Computed values

When GaN (wurtzite), Er content 50% of cation sites (σ = 0, single SQS configuration, Ga24Er24N48) is calculated with DFT-r2SCAN (remark: the same calculation in r2SCAN+rVV10 missed its lab check), the high-frequency relative permittivity ε∞ perpendicular to c is 5.99 and the optical dielectric constant along the c-axis is 6.14. When wurtzite AlN with Mg on 12.5% of the cation sites and Sn on 12.5% of the cation sites (stress-free, one quasi-random Al36Mg6Sn6N48 cell) is calculated with DFT (LDA) (remark: the same calculation in r2SCAN+rVV10 missed its lab check), the high-frequency relative permittivity ε∞ perpendicular to c is 4.89 and the optical dielectric constant along the c-axis is 5.20. We ran DFT-r2SCAN on Al0.75Sc0.25N (wurtzite), Ga content 16.7% of cation sites (σ = 0, single SQS configuration, Al28Sc12Ga8N48) (remark: the same calculation in r2SCAN+rVV10 missed its lab check) and found that its high-frequency relative permittivity ε∞ perpendicular to c is 4.96 and its optical dielectric constant along the c-axis is 5.16. We ran DFT-r2SCAN on wurtzite AlN with Mg on 16.7% of the cation sites and Ta on 8.33% of the cation sites ((0001) film at 0% biaxial strain, one quasi-random Al36Mg8Ta4N48 cell) (remark: the same calculation in r2SCAN+rVV10 missed its lab check) and found that its high-frequency relative permittivity ε∞ perpendicular to c is 4.55 and its optical dielectric constant along the c-axis is 4.80. We ran r2SCAN+rVV10 on GaN (wurtzite), Y content 33.3% of cation sites (film orientation (0001), 0% biaxial strain, Ga32Y16N48 simulation cell, one quasi-random structure) (remark: this method missed its lab check) and found that its high-frequency relative permittivity ε∞ perpendicular to c is 6.02 and its optical dielectric constant along the c-axis is 6.05. We ran DFT (LDA) on wurtzite GaN with Sc on 41.7% of the cation sites ((0001) film at +1% biaxial strain, one quasi-random Ga28Sc20N48 cell) (remark: the same calculation in r2SCAN+rVV10 missed its lab check) and found that its high-frequency relative permittivity ε∞ perpendicular to c is 6.30 and its optical dielectric constant along the c-axis is 6.55. When lithium- and hafnium-codoped wurtzite GaN, with 2.08% and 4.17% of cation sites occupied, respectively (σ = 0, single SQS configuration, Ga45Hf2LiN48) is calculated with DFT-r2SCAN (remark: the same calculation in r2SCAN+rVV10 missed its lab check), the high-frequency relative permittivity ε∞ perpendicular to c is 5.46 and the optical dielectric constant along the c-axis is 5.64. We ran DFT-r2SCAN on boron- and yttrium-codoped wurtzite AlN, with 12.5% and 12.5% of cation sites occupied, respectively (σ = 0, single SQS configuration, Al36B6Y6N48) (remark: the same calculation in r2SCAN+rVV10 missed its lab check) and found that its high-frequency relative permittivity ε∞ perpendicular to c is 4.71 and its optical dielectric constant along the c-axis is 4.80. When scandium-doped wurtzite ZnO (4.17% of the cation sites) with 2.08% compensating cation vacancies (σ = 0, single SQS configuration, Zn45Sc2O48) is calculated with DFT-PBEsol (remark: the same calculation in r2SCAN+rVV10 missed its lab check), the high-frequency relative permittivity ε∞ perpendicular to c is 4.97 and the optical dielectric constant along the c-axis is 5.02. When AlN (wurtzite), In content 16.7% of cation sites (film orientation (0001), +3% biaxial strain, Al40In8N48 simulation cell, one quasi-random structure) is calculated with DFT (LDA) (remark: the same calculation in r2SCAN+rVV10 missed its lab check), the high-frequency relative permittivity ε∞ perpendicular to c is 5.00 and the optical dielectric constant along the c-axis is 5.17. When magnesium- and titanium-codoped wurtzite AlN, with 8.33% and 8.33% of cation sites occupied, respectively (film orientation (0001), +3% biaxial strain, Al40Mg4Ti4N48 simulation cell, one quasi-random structure) is calculated with DFT (LDA) (remark: the same calculation in r2SCAN+rVV10 missed its lab check), the high-frequency relative permittivity ε∞ perpendicular to c is 5.01 and the optical dielectric constant along the c-axis is 5.40. We ran DFT (LDA) on magnesium- and vanadium-codoped wurtzite AlN, with 4.17% and 2.08% of cation sites occupied, respectively (σ = 0, single SQS configuration, Al45Mg2VN48) (remark: the same calculation in r2SCAN+rVV10 missed its lab check) and found that its high-frequency relative permittivity ε∞ perpendicular to c is 4.67 and its optical dielectric constant along the c-axis is 4.97. When Al0.75Sc0.25N (wurtzite), Y content 8.33% of cation sites (film orientation (0001), +3% biaxial strain, Al32Sc12Y4N48 simulation cell, one quasi-random structure) is calculated with DFT-PBEsol (remark: the same calculation in r2SCAN+rVV10 missed its lab check), the high-frequency relative permittivity ε∞ perpendicular to c is 5.56 and the optical dielectric constant along the c-axis is 5.92. When AlN (wurtzite), Sc content 41.7% of cation sites (film orientation (0001), -2% biaxial strain, Al28Sc20N48 simulation cell, one quasi-random structure) is calculated with DFT (LDA) (remark: the same calculation in r2SCAN+rVV10 missed its lab check), the high-frequency relative permittivity ε∞ perpendicular to c is 5.54 and the optical dielectric constant along the c-axis is 5.82. We ran r2SCAN+rVV10 on wurtzite AlN with B on 16.7% of the cation sites ((0001) film at +3% biaxial strain, one quasi-random Al40B8N48 cell) (remark: this method missed its lab check) and found that its high-frequency relative permittivity ε∞ perpendicular to c is 4.46 and its optical dielectric constant along the c-axis is 4.52. When GaN (wurtzite), Gd content 16.7% of cation sites (film orientation (0001), +3% biaxial strain, Ga40Gd8N48 simulation cell, one quasi-random structure) is calculated with DFT (LDA) (remark: the same calculation in r2SCAN+rVV10 missed its lab check), the high-frequency relative permittivity ε∞ perpendicular to c is 6.50 and the optical dielectric constant along the c-axis is 6.46.